Computed values

formula & symmetry & system & theory & remark & ⁶⁹Ga quadrupolar coupling constant C_Q [MHz] & Voronoi spin population of the atom [electrons] \\
\hline
wurtzite GaN & P63mc & Sn on Ga's site next to interstitial H, charge +1, spin 1/2, about Cs symmetry, nucleus: Ga with 4 N at 1.93 to 1.95 Å, 3.27 Å from the atom with the most spin, mean of 2 alike & PBEsol on HSE06 geometries & this charge is never the stable one & 8.50 & 0.008 \\